DFT results

KBaHgSb (space group P4/nmm)
functional: r2SCAN meta-GGA
optical absorption threshold at 10 per micron: 1.356 eV
optical reflectance for 589 nm light: 50.96 %
optical constant n at 589 nm: 4.027
optical constant n at 193 nm: 1.230
imaginary part of the refractive index at 193 nm: 1.703

SO3 (space group P21/c), +6.75% shear strain between [001] and [010]
functional: mBEEF
optical absorption threshold at 10 per micron: 7.111 eV
optical reflectance for 589 nm light: 6.592 %
optical constant n at 589 nm: 1.691
imaginary part of the refractive index at 589 nm: 0.000
optical constant n at 193 nm: 2.016
imaginary part of the refractive index at 193 nm: 0.001

Sr2HgGe (space group Fm-3m)
functional: revTPSS
optical absorption threshold at 10 per micron: 0.301 eV
optical reflectance for 589 nm light: 63.12 %
optical constant n at 589 nm: 2.366
optical constant n at 193 nm: 0.654

Al2SbP (space group I-42d), at 0.5 GPa
functional: HSE06 hybrid DFT
optical absorption threshold at 10 per micron: 3.028 eV
optical reflectance for 589 nm light: 27.33 %
optical constant n at 589 nm: 3.189
imaginary part of the refractive index at 589 nm: 0.077
optical constant n at 193 nm: 1.463
imaginary part of the refractive index at 193 nm: 2.737

HgN4H8Cl2 (space group C2/m)
functional: HSE06 hybrid DFT
optical absorption threshold at 10 per micron: 5.732 eV
optical reflectance for 589 nm light: 7.205 %
optical constant n at 589 nm: 1.734
imaginary part of the refractive index at 589 nm: 0.000
optical constant n at 193 nm: 2.063
imaginary part of the refractive index at 193 nm: 0.456

RaPtCl6 (space group R-3m), +1.5% biaxial strain in the (0001) plane
functional: HSE06 hybrid DFT
optical absorption threshold at 10 per micron: 3.619 eV
optical reflectance for 589 nm light: 11.97 %
optical constant n at 589 nm: 2.058
imaginary part of the refractive index at 589 nm: 0.000
optical constant n at 193 nm: 1.619
imaginary part of the refractive index at 193 nm: 0.703

KNiGaF6 (space group P312)
functional: r2SCAN meta-GGA
optical absorption threshold at 10 per micron: 6.284 eV
optical reflectance for 589 nm light: 3.130 %
optical constant n at 589 nm: 1.430
imaginary part of the refractive index at 589 nm: 0.000
optical constant n at 193 nm: 1.675

Nb2O5 (space group Pnma)
functional: LC-ωPBE
optical absorption threshold at 10 per micron: 10.47 eV
optical reflectance for 589 nm light: 7.802 %
optical constant n at 589 nm: 1.775
imaginary part of the refractive index at 589 nm: 0.000
optical constant n at 193 nm: 1.906
imaginary part of the refractive index at 193 nm: 0.000
experiment: Nb2O5 (B, C2/c): refractive index 2.64 (at 632.8 nm)